{"compound": "Ge2KN3", "space_group": "Pbcn", "method": "DD-r2SCANH with spin-orbit coupling", "excess of the least direct gap over the band gap by DD-r2SCANH [eV]": 0.08}
{"compound": "GeSrTe3", "space_group": "R-3", "method": "r2SCAN+rVV10", "magnetic moment [μB/atom]": 0.00}
{"compound": "AsGd3Rb2S4", "space_group": "P6_3/mmc", "method": "GGA-PBE", "magnetic moment [μB/atom]": 0.00}
{"compound": "Li2MgSiO4", "space_group": "I-42m", "method": "GGA-PBEsol", "magnetic moment [μB/atom]": 0.00}
{"compound": "Br6LiRb2W", "space_group": "P-6m2", "method": "r²SCAN", "calculated band gap [eV]": 1.84}
{"compound": "PbSnF6", "space_group": "R-3", "method": "GGA-PBE", "magnetic moment [μB/atom]": 0.00}
{"compound": "CsBaSb", "space_group": "P4/nmm", "method": "r2SCAN+rVV10", "density [g/cm³]": 4.21, "energy above competing phases [meV/atom]": 50, "cohesive energy [eV/atom]": 2.90}
{"compound": "C2HfY", "space_group": "R-3m", "method": "GGA-PBE", "density [g/cm³]": 8.48, "cohesive energy [eV/atom]": 7.03, "states at Fermi level [per eV per atom]": 0.49}